{"formula": "Y2ScGa6", "sg": "P6/mmm", "xc": "PET-OMAD-S (machine-learned potential)", "bulk modulus [GPa]": 75}
{"formula": "monoclinic Al₂CuSe₃I", "sg": "Cm", "xc": "HSE06", "calculated smallest direct gap [eV]": 2.420}
{"formula": "rhombohedral ZnPdLa₂O₆", "sg": "R3̄", "xc": "TASK", "mean electron mass [electron masses]": 1.56}
{"formula": "tetragonal PdWTi₂", "sg": "P4/mmm", "xc": "PBEsol", "bulk modulus [GPa]": 189}
{"formula": "tetragonal Al₅As₄Sb", "sg": "I4̄m2", "xc": "PET-MAD-S 1.6 (machine-learned potential)", "energy of formation [eV per atom]": -0.5}
{"formula": "orthorhombic WTiTa₂Si₄", "sg": "Pmm2", "xc": "optB86b-vdW", "density of states within about 0.2 eV of the Fermi level [states/eV per atom]": 0.440}
{"formula": "orthorhombic AuAgY₂Ca₂Te₆", "sg": "Amm2", "case": "ε_biax = +1% in the (001) plane", "xc": "PBEsol", "remark": "without LO-TO splitting", "top optical phonon [cm⁻¹]": 176}
{"formula": "monoclinic AlGaSSe₂", "sg": "Cc", "case": "ε_biax = -3% in the (001) plane", "xc": "HSE06", "lowest optical phonon at the zone centre (negative if imaginary) [cm⁻¹]": 66.64}
{"formula": "monoclinic Au₂MgGeS₂Se₂", "sg": "C2", "xc": "r2SCAN+D3(BJ)", "remark": "doubtful: it includes the strain energy of another functional's geometry", "energy of formation [eV per atom]": -0.6}
{"formula": "trigonal NbSi₅C₄Ge₂", "sg": "P3m1", "xc": "HSEsol", "calculated band gap [eV]": 0.0}
{"formula": "tetragonal Ga₃Y₆Mg₂Si", "sg": "I4mm", "case": "(001)-plane biaxial strain: -2.4%, cell clamped out of plane", "xc": "HSE06", "calculated band gap [eV]": 0.0}
{"formula": "Ca2CuN2", "sg": "I4/mmm", "xc": "PET-MAD-S 1.6 (machine-learned potential)", "lowest optical phonon at the zone centre (negative if imaginary) [cm⁻¹]": 170.6}
{"formula": "In3GaSeS3", "sg": "Pm", "case": "-3% biaxial strain in the (001) plane", "xc": "r²SCAN", "lowest optical phonon at the zone centre (negative if imaginary) [cm⁻¹]": 45.08}
{"formula": "cubic manganese aluminum (MnAl)", "sg": "Pm3̄m", "xc": "r2SCAN+SOC", "net moment [μB per atom]": 1.7}
{"formula": "SrCa2LaRh", "sg": "P4/mmm", "xc": "PBEsol", "bulk modulus [GPa]": 31}
{"formula": "monoclinic Hg₂At₃Br", "sg": "Cm", "xc": "r2SCAN+D3(BJ)", "calculated band gap [eV]": 1.7}